| crystal | symmetry | system | theory | remark | work function [eV] |
|---|---|---|---|---|---|
| Sc2Zr2N3 | C2/m | (001) surface, 10.9 Å film | r2SCAN | - | 3.5 |
| Au3Ag6In2 | - | (001) film, about 10 Å thick (on the ordered crystal's own axes), with Bi for the outermost Ag | HSE06 | doubtful | 3.9 |
| Ni4Au2Sn7 | C2/m, no. 12 | (100)-oriented surface, 13.2 Å thick film | vdW-DF2 | - | 4.4 |
| Sc3RhCu2 | P-3m1, no. 164 | (10-10)-oriented surface, 7.8 Å thick film | PBEsol | - | 3.5 |
| Y3NiGa3Sn2 | P-62m | (10-10) surface, 6.2 Å film | r2SCAN | - | 3.6 |
| NbSn2S6 | - | 2D sheet | r2SCAN | - | 6.1 |
| WCoNi2Si5 | P3m1 | (11-20) surface, 7.5 Å film | PBEsol | - | 4.9 |
| Nb6MoCr | I4/mmm, no. 139 | (100)-oriented surface, 11.3 Å thick film | optPBE-vdW | - | 4.6 |